DFT results

Within OFR2, Ga at the Ti position (Ga<sub>Ti</sub>) in TiCu<sub>2</sub>Al (Fm-3m) (substituted fraction x = 1/8) (remark: doubtful: it includes the strain energy of another functional's geometry) is found to have a substitutional energy of 1.22 eV.
Br substituting for O (site 4 of 4) in C2HO2 (P21/m) (1 in 16) was studied in LDA (remark: doubtful: it includes the strain energy of another functional's geometry), where its substitutional energy equals 4.30 eV.
Within rVV10, Te at the I position (Te<sub>I</sub>) in AlICl<sub>6</sub> (P2<sub>1</sub>) (substituted fraction x = 1/6) is found to have a substitutional energy of -0.52 eV.
Zn at the Ge position (Zn<sub>Ge</sub>) in V<sub>6</sub>SnGe (Pm-3) (substituted fraction x = 1/4) was studied in vdW-DF3-opt1 (remark: doubtful: it includes the strain energy of another functional's geometry), where its substitutional energy equals 1.80 eV.
C at the N position (C<sub>N</sub>) (next to 3 Hf and 3 Zr) in Hf<sub>3</sub>Zr<sub>4</sub>TiN<sub>8</sub> (R-3m) (substituted fraction x = 1/16) was studied in SevenNet-0 (machine-learned potential), where its substitutional energy equals 1.43 eV.
Gd at the La position (Gd<sub>La</sub>) in LaYIrZn (F-43m) (substituted fraction x = 1/8) was studied in r2SCAN, where its substitutional energy equals -0.24 eV.
Within vdW-DF2, Te at the S position (Te<sub>S</sub>) (site 1 of 4) in 6R-TaS<sub>2</sub> (substituted fraction x = 1/16) (remark: doubtful: it includes the strain energy of another functional's geometry) is found to have a substitutional energy of 1.87 eV.
Within optB88-vdW, Bi at the Te position (Bi<sub>Te</sub>) (site 1 of 2) in Li<sub>2</sub>In<sub>2</sub>STe<sub>3</sub> (C2) (substituted fraction x = 1/12) (remark: doubtful: it includes the strain energy of another functional's geometry) is found to have a substitutional energy of 1.58 eV.
Gd at the Ta position (Gd<sub>Ta</sub>) in orthorhombic LaTaO<sub>4</sub> (substituted fraction x = 1/4) was studied in r2SCAN (remark: doubtful: it includes the strain energy of another functional's geometry), where its substitutional energy equals 3.53 eV.
Within rMS-RPBEl, Bi at the Mn position (Bi<sub>Mn</sub>) in L12 MnPt<sub>3</sub> (substituted fraction x = 1/8) (remark: doubtful: it includes the strain energy of another functional's geometry) is found to have a substitutional energy of 2.33 eV.
Within SevenNet-0 (machine-learned potential), Mn at the Ti position (Mn<sub>Ti</sub>) (6-fold site) in Ti<sub>3</sub>Fe<sub>4</sub>P<sub>4</sub> (Immm) (substituted fraction x = 1/9) is found to have a substitutional energy of 1.77 eV.
Within HSE06, Ta at the Nb position (Ta<sub>Nb</sub>) (6-fold site) in Nb<sub>2</sub>V<sub>2</sub>C<sub>3</sub> (R3m) (substituted fraction x = 1/8) is found to have a substitutional energy of -0.13 eV.